| crystal | system | theory | remark | solution energy per Be, taking up wurtzite BeO and giving off monoclinic HfO$_{2}$ [eV per Be] | change with doping in E$_{vac}$(high) − E$_{vac}$(low), with high and low denoting the faces as ranked before doping [eV] |
|---|---|---|---|---|---|
| free-standing Hf$_{0.5}$Zr$_{0.5}$O$_{2}$ slab (parent phase: monoclinic P21/c, orientation: (001), cation layers: 6) | Hf and Zr in alternate planes, 2×1 cell, bare, doped with 1 Be for Hf and 1 O vacancy per 53 Å² cell, dopants in the outermost cation layer at the face with the lower vacuum level before doping | r²SCAN on r²SCAN+rVV10 geometries | not checked against measurements | 0.511 | 0.23 |